Simulation summary

Formula, Symmetry, Theory, Volume-normalised absorption cross-section of a small spherical particle in water over 400–700 nm [μm²/μm³], Volume-normalised absorption cross-section of a small spherical particle in water over 700–1350 nm [μm²/μm³]
YLaGeSe, "R3m, rhombohedral", r2SCAN+rVV10, 14, 6.7
PtPdCa₂Ge₄, "Amm2, orthorhombic", r2SCAN meta-GGA, 16, 8.5
SrPdPtAl2, P4/nmm, r2SCAN meta-GGA, 33, 4.7
Ga₁₂AgLa₄, "Im-3m, cubic", r2SCAN meta-GGA, 13, 3.6
ZnAuPt₂, "P4/mmm, tetragonal", r2SCAN meta-GGA, 19, 5.5
GaCu₂Mg₃Y₃, "P-62m, hexagonal", r2SCAN meta-GGA, 21, 5.5
Ba2SbSe3, Immm, r2SCAN+rVV10, 11, 11
InZn₄Mg, "F-43m, cubic", r2SCAN meta-GGA, 4.0, 0.79
Al₃Ni₂U, "P6/mmm, hexagonal", r2SCAN meta-GGA, 16, 5.3
PdYGe₂, "Immm, orthorhombic", r2SCAN meta-GGA, 15, 5.7
In₄Rh₂SrBa, "Amm2, orthorhombic", r2SCAN meta-GGA, 21, 6.3
Sc2CoNiAl4, Amm2, r2SCAN meta-GGA, 18, 5.3
Pd5AuBi, P4/mmm, r2SCAN meta-GGA, 18, 4.7
Pd₂Mg, "I4/mmm, tetragonal", r2SCAN meta-GGA, 24, 6.8
Cd₂AgTlF₈, "Pmmm, orthorhombic", r2SCAN meta-GGA, 0.88, 1.1
Au₂Ag₅Pd₅, "C2/m, monoclinic", r2SCAN meta-GGA, 21, 5.7
Zn₂CuSr, "R3m, rhombohedral", r2SCAN meta-GGA, 41, 5.1
ZnCu₂La, "R3m, rhombohedral", r2SCAN meta-GGA, 24, 4.6
Zn₆AuRh₅, "Immm, orthorhombic", r2SCAN meta-GGA, 19, 6.9
InAg₂Sr₃, "P4/mmm, tetragonal", r2SCAN meta-GGA, 32, 9.8
Y₃AsP₂, "P-3m1, trigonal", r2SCAN meta-GGA, 12, 4.1
AuAsTe4, C2/m, r2SCAN+rVV10, 9.0, 0.97
Rh₂FeV, "P4/mmm, tetragonal", r2SCAN meta-GGA, 7.2, 2.9
Cu₄Nb₅Ge₄, "I4/m, tetragonal", r2SCAN meta-GGA, 12, 4.5